DFT results

With HSE06, we obtain for AlRhCl6 (No. 5) a calculated direct band gap of 3.54 eV and a calculated E_g (with SOC) of 3.46 eV.